At the GGA-PBE level, TaRe2B (space group Pnma, orthorhombic) shows a net magnetic moment μ of 0.00 Bohr magnetons per atom.